Simulation summary

Calculations on BiMnCuSe3 in P21/m with DFT (PBEsol) (remark: not the ground state) yield an elastic Debye temperature of 199.8 K. Calculations on ZnCuS2 in P-4m2 with r2SCAN meta-GGA (remark: doubtful: the cell and its end members may not have kept one structure) yield an energy of mixing from ZnS and CuS in the F-43m structure of 53.35 meV/atom. With PBEsol+DMFT, we obtain for W5Nb2 in R-3m a largest lasting moment of a d shell in the paramagnet of 0.023 μB, a largest instantaneous moment of a d shell of 1.702 μB and a mass enhancement of the quasiparticles of 1.021. Calculations on Sc3Ca2Se6 in C2/m with SG4 yield an energy of formation of -1.81 eV per atom. With HSE03, we obtain for NaLiCuF6 in P312 a computed band gap of 0.00 eV. With DFT (PBEsol), we obtain for Ga(Al) in WMnAl2O8 in Cmmm (1 in 4) a substitution energy of 2.97 eV. With PET-MAD-S 1.6 (machine-learned potential), we obtain for In(Sn) in Sn3PtIr2La3 in P31m (1 in 9) a substitution energy of 0.11 eV. With r2SCAN meta-GGA, we obtain for the (1 0 1) facet of Pd2La2Ge in P4/mbm (10.6 Å film) a work function of 2.93 eV. Calculations on Al3RhNb2 in P63/mmc with MS-B86bl yield an energy of formation of -0.63 eV per atom. Calculations on HfZn3Al3 in R-3m with r2SCAN meta-GGA yield a density of states within about 0.4 eV of the Fermi level of 0.315 states/eV per atom, a shear modulus (Hill average) of 55.45 GPa, a Young's modulus (Hill average) of 137.6 GPa, an elastic constant C11 of 197.8 GPa, an elastic constant C12 of 48.29 GPa and an elastic constant C13 of 39.36 GPa. With r2SCAN meta-GGA, we obtain for CrMn2Ni in P4/mmm (remark: doubtful: it includes the strain energy of another functional's geometry) an energy of formation of -0.05 eV per atom. Calculations on ScNb2Rh9 in P4/mmm with HSE06 hybrid DFT yield a density of states within about 0.4 eV of the Fermi level of 0.501 states/eV per atom. Calculations on Ga2Al2HgSb4Te in Pm with r2SCAN meta-GGA yield a mean electron mass of 0.13 electron masses. With MS1, we obtain for neutral Ti(Ru) (next to 8 Ti) in Al2IrRu3Ti2 in P4/mmm (32-atom cell, from the pure elements) (remark: doubtful: it includes the strain energy of another functional's geometry) a defect formation energy of 2.33 eV. Calculations on the (1 0 0) facet of BiBa2 in I4/mmm (7.8 Å film) with DFT (PBEsol) yield a density of states within about 0.2 eV of the Fermi level of 0.863 states/eV per atom. Calculations on CrMo4W4 in Fmmm with DFT (PBEsol) yield a density of states within about 0.2 eV of the Fermi level of 0.603 states/eV per atom, a shear modulus (Hill average) of 139.1 GPa, a Young's modulus (Hill average) of 360.9 GPa, a Poisson's ratio (Hill average) of 0.297, a longitudinal speed of sound in a polycrystal of 5.805 km/s and a transverse speed of sound in a polycrystal of 3.117 km/s. Calculations on Rb6Te5Se in P31m with DFT (PBEsol) (remark: doubtful: the gap is so narrow that the bands may be crossed or inverted) yield a computed band gap of 0.06 eV. With optB88-vdW, we obtain for a 2D form of Pt2HfSe3Te3 in Cm (1 layer) (remark: doubtful: it includes the strain energy of another functional's geometry) an energy of formation of -0.49 eV per atom. Calculations on the (0 1 0) facet of Ga2Pd5Ba in Immm (10.6 Å film) with HSEsol (remark: doubtful: it includes the strain energy of another functional's geometry) yield a surface energy of 1.30 J/m². Calculations on Al2V5 in C2/m with DFT (PBEsol) yield a density of states within about 0.2 eV of the Fermi level of 1.191 states/eV per atom. With r2SCAN meta-GGA, we obtain for Cd substituting for Mg in BaMg2Ag4 in I4/mmm (1 in 8) a lattice constant a of 7.359 Å, a lattice constant c of 5.782 Å, a mean distance from the doped site to its 10 nearest neighbours of 3.029 Å and a change in volume per atom of -0.138 %. Calculations on Sc3Y3MgSe8 in R-3m with HSEsol yield a density of states within about 0.4 eV of the Fermi level of 0.245 states/eV per atom. Calculations on the (1 1 0) facet of CuNiCo in P4mm (3.5 Å film) with PBEsol+DMFT yield a largest lasting moment of a d shell in the paramagnet of 1.593 μB, a largest instantaneous moment of a d shell of 1.832 μB and a mass enhancement of the quasiparticles of 4.365. Calculations on HgCd5Mg2S8 in Fmm2 with HSE06 hybrid DFT yield a density of 4.462 g/cm³, a mean distance to the nearest neighbour of 2.514 Å, a lattice constant a of 8.266 Å, a lattice constant b of 8.266 Å, a lattice constant c of 23.26 Å and a mean distance from Cd to its 4 nearest neighbours of 2.548 Å.